Simulation summary

formula  space group  functional  DOS within ~0.4 eV of E_F [states/eV per atom]  degree of spin polarisation around E_F [%]  maximum spin magnetic moment on a single atom [μ_B]
Fe-Co-Ni compound Fe3Co2Ni  P4/mmm, #123  PBEsol  1.045  -70.38  2.705